Calculated properties

| compound | symmetry | system | theory | remark | result |
|---|---|---|---|---|---|
| calcium ferrite-type CaAl2O4 | - | 300 K | DFT (r2SCAN) | - | median speed of heat-carrying phonons along the lowest-κ direction 4.5 km/s; median lifetime of phonons carrying heat along the worst-conducting direction 5.8 ps |
| Chevrel-phase SrMo6S8 | - | - | DFT (r2SCAN) | - | centroid of the Sr-projected phonon DOS 90 cm⁻¹; centroid of the Mo-projected phonon DOS 208 cm⁻¹; centroid of the S-projected phonon DOS 262 cm⁻¹ |
| BiSbTe | No. 62 | - | r2SCAN+rVV10 | may be too low, without LO-TO splitting | maximum phonon wavenumber 173 cm⁻¹ |
| NaSbCl2F4 | No. 84 | - | DFT (r2SCAN) | - | constant-volume specific heat capacity at 298 K 0.589 kJ/(kg K) |
| YPdAuSi2 | No. 119 | - | DFT (r2SCAN) | - | electron-phonon coupling parameter λ_ep 0.34; percentage of the electron-phonon coupling constant λ from the three lowest branches 25 %; superconducting T_c 0.00 K; anisotropic superconducting transition temperature 0.00 K; phonon-enhanced Sommerfeld coefficient 4.7 mJ/(K² mol of formula units); DOS at E_F summed over both spin channels 0.30 per eV per atom |
| zinc-blende aluminium antimonide | - | - | HSE06 + spin-orbit coupling | - | undoped Seebeck coefficient at 900 K -126 μV K⁻¹ |
| LaCu3O4 | No. 223 | - | DFT (r2SCAN) | - | centroid of the La-projected phonon DOS 142 cm⁻¹; centroid of the Cu-projected phonon DOS 177 cm⁻¹; centroid of the O-projected phonon DOS 350 cm⁻¹ |
| AlPSe3S | P1 | - | r2SCAN+rVV10 and r2SCAN | signs depend on the cell's orientation | e31 component of the piezoelectric stress tensor -0.11 C/m²; e32 component of the piezoelectric stress tensor 0.14 C/m²; e33 component of the piezoelectric stress tensor 0.04 C/m²; e34 component of the piezoelectric stress tensor 0.02 C/m²; e35 component of the piezoelectric stress tensor 0.03 C/m²; e36 component of the piezoelectric stress tensor 0.14 C/m² |